First-principles data

In₃AgFe₂ (P4/mmm, tetragonal) was studied in LDA, where its mean density of states in a window of roughly ±0.2 eV centred on EF equals 0.985 states/eV per atom, its near-EF spin polarization equals -64.60 % and its maximum atom-resolved spin moment equals 2.027 Bohr magnetons. Ni₂RhFe₇ (P3m1, trigonal) was studied in PBEsol+SOC (remark: doubtful), where its mean density of states in a window of roughly ±0.2 eV centred on EF equals 1.253 states/eV per atom, its maximum atom-resolved spin moment equals 2.419 Bohr magnetons and its highest atom-resolved orbital moment mL in absolute value equals 0.065 Bohr magnetons. Within SCAN+rVV10, CuAl2-type In₂Ag (+0.75% strain applied along the [001] axis) is found to have a mean density of states in a window of roughly ±0.2 eV centred on EF of 0.378 states/eV per atom. MnS2 (P-3m1) (+2.4% biaxial strain in the (0001) plane) was studied in HSE06, where its mean density of states in a window of roughly ±0.2 eV centred on EF equals 0.118 states/eV per atom, its near-EF spin polarization equals 99.36 % and its maximum atom-resolved spin moment equals 3.515 Bohr magnetons. Experimentally, unstrained MnS2 (pyrite, Pa-3) has an ordered moment of 5 μB (for Mn). Within LDA, NbSiC₂ (R3m, rhombohedral) is found to have a mean density of states in a window of roughly ±0.2 eV centred on EF of 0.471 states/eV per atom and a ⟨vF⟩ of 3.283 10⁵ m/s. Within PBEsol, SnPd₂Ag₃ (C2, monoclinic) (pressure: 5 GPa) is found to have a mean density of states in a window of roughly ±0.2 eV centred on EF of 0.335 states/eV per atom. PtNb₂ (P4/nmm, tetragonal) was studied in optB86b-vdW, where its mean density of states in a window of roughly ±0.2 eV centred on EF equals 0.841 states/eV per atom. PbPd₂ (P6₃/mmc, hexagonal) (ε_biax = +2% in the (0001) plane) was studied in r2SCAN (remark: doubtful: the average over energy may be far from the value at the Fermi level itself, and can even change the other way), where its mean density of states in a window of roughly ±0.2 eV centred on EF equals 0.478 states/eV per atom. CrRh3 (Pm-3m) was studied in LDA, where its mean density of states in a window of roughly ±0.2 eV centred on EF equals 0.891 states/eV per atom, its ⟨vF⟩ equals 4.945 10⁵ m/s, its near-EF spin polarization equals 39.87 %, its maximum atom-resolved spin moment equals 1.353 Bohr magnetons, its MAE (positive for easy axis) equals 0.000 meV per atom and its Ku equals 0.000 MJ/m³. B2 FeSi was studied in WC (remark: doubtful), where its mean density of states in a window of roughly ±0.2 eV centred on EF equals 0.322 states/eV per atom and its ⟨vF⟩ equals 1.608 10⁵ m/s. Within PBEsol, Cs3O4F (I4/mmm) is found to have a mean density of states in a window of roughly ±0.2 eV centred on EF of 1.480 states/eV per atom. Within r2SCAN+SOC, VMoCo8 (P4/m) (remark: doubtful) is found to have a mean density of states in a window of roughly ±0.2 eV centred on EF of 0.722 states/eV per atom, a maximum atom-resolved spin moment of 1.714 Bohr magnetons and a highest atom-resolved orbital moment mL in absolute value of 0.067 Bohr magnetons. Within r2SCAN, AuSrP (P-6m2, hexagonal) is found to have a mean density of states in a window of roughly ±0.2 eV centred on EF of 0.138 states/eV per atom. Within PBEsol, NbVCrN₃ (I4mm, tetragonal) (remark: doubtful) is found to have a mean density of states in a window of roughly ±0.2 eV centred on EF of 0.633 states/eV per atom, a near-EF spin polarization of -13.93 %, a maximum atom-resolved spin moment of 2.110 Bohr magnetons, a MAE (positive for easy axis) of 0.007 meV per atom, a Ku of 0.115 MJ/m³ and a M_orb for the most magnetic atomic species of -0.035 Bohr magnetons. Zr4CdC2As (P-6m2) was studied in vdW-DF3-opt2, where its mean density of states in a window of roughly ±0.2 eV centred on EF equals 0.626 states/eV per atom. VMoNi8 (P4/m) (+1.6% uniaxial strain along [100]) was studied in vdW-DF-C09, where its mean density of states in a window of roughly ±0.2 eV centred on EF equals 1.170 states/eV per atom. Cu₅Ru (P4/mmm, tetragonal) was studied in BEEF-vdW, where its mean density of states in a window of roughly ±0.2 eV centred on EF equals 0.653 states/eV per atom. GaHg₂PtGd₄ (Pmmm, orthorhombic) was studied in HISS, where its mean density of states in a window of roughly ±0.2 eV centred on EF equals 0.495 states/eV per atom, its near-EF spin polarization equals 21.76 % and its maximum atom-resolved spin moment equals 7.167 Bohr magnetons. Within r2SCAN+D3(BJ), MoSe₂ (P2₁/m, monoclinic) (ε_biax = -3.6% in the (001) plane) is found to have a mean density of states in a window of roughly ±0.2 eV centred on EF of 0.231 states/eV per atom, an energy relative to the unstrained structure of 38.39 meV per atom and a half-trace of the in-plane stress tensor (compression negative) of -8.154 GPa. Pd6AuLi (P4/mmm) was studied in WC, where its mean density of states in a window of roughly ±0.2 eV centred on EF equals 1.036 states/eV per atom. Within PBEsol, TiNbCo2Si4 (P-4m2) (remark: doubtful: the average over energy may be far from the value at the Fermi level itself, and can even change the other way) is found to have a mean density of states in a window of roughly ±0.2 eV centred on EF of 0.742 states/eV per atom. Within PBEsol, Mn₂CaAs₂ (P4/nmm, tetragonal) (remark: not the ground state; doubtful) is found to have a mean density of states in a window of roughly ±0.2 eV centred on EF of 0.764 states/eV per atom. CrB-type YSi (Cmcm) was studied in rMGGAC, where its mean density of states in a window of roughly ±0.2 eV centred on EF equals 0.447 states/eV per atom and its ⟨vF⟩ equals 5.024 10⁵ m/s. Within MS-PBEl, Al₂NiPt (Fm-3m, cubic) is found to have a mean density of states in a window of roughly ±0.2 eV centred on EF of 0.384 states/eV per atom and a ⟨vF⟩ of 8.020 10⁵ m/s. Within PBEsol, ordered Ta₀.₅Nb₀.₅Rh₃ (P4/mmm, tetragonal) is found to have a mean density of states in a window of roughly ±0.2 eV centred on EF of 0.530 states/eV per atom. Pd₆Cd₂B (Fm-3m, cubic) was studied in rVV10, where its mean density of states in a window of roughly ±0.2 eV centred on EF equals 0.316 states/eV per atom. InCo₂Fe (P4/mmm, tetragonal) was studied in PBEsol, where its mean density of states in a window of roughly ±0.2 eV centred on EF equals 0.547 states/eV per atom, its ⟨vF⟩ equals 3.333 10⁵ m/s, its near-EF spin polarization equals -19.89 %, its maximum atom-resolved spin moment equals 2.836 Bohr magnetons, its MAE (positive for easy axis) equals -0.060 meV per atom and its Ku equals -0.756 MJ/m³. Pt₇W (Fm-3m, cubic) was studied in vdW-DF2 (remark: doubtful), where its mean density of states in a window of roughly ±0.2 eV centred on EF equals 1.348 states/eV per atom. RuCrTa₂ (P4/mmm, tetragonal) was studied in optB86b-vdW, where its mean density of states in a window of roughly ±0.2 eV centred on EF equals 0.373 states/eV per atom and its ⟨vF⟩ equals 3.793 10⁵ m/s. AlV₃ (Cmcm, orthorhombic) was studied in HSEsol, where its mean density of states in a window of roughly ±0.2 eV centred on EF equals 0.259 states/eV per atom and its energy relative to the P63/mmc phase equals -112.1 meV per atom. Within HSE06, ordered GaAs₀.₈Sb₀.₂ (R-3m, rhombohedral) (keeping the In₅As₄Sb lattice) (remark: doubtful) is found to have a mean density of states in a window of roughly ±0.2 eV centred on EF of 0.355 states/eV per atom. Within r2SCAN, ZnRhTe (F-43m) (+1.2% biaxial strain in the (110) plane) (remark: doubtful: the differences between the cells may be largely numerical noise or rounding) is found to have a mean density of states in a window of roughly ±0.2 eV centred on EF of 0.448 states/eV per atom.